DFT results

r2SCAN+U run on tetragonal ZnV2O4 [I41/a] finished: thermal-conductivity-weighted median phonon mean free path Λ50 at 300 K (Boltzmann transport, r2SCAN with Hubbard U) = 161.4 nm, four-phonon contribution to the total scattering rate of heat-carrying phonons at 300 K (BTE, r2SCAN+U) = 5.0 %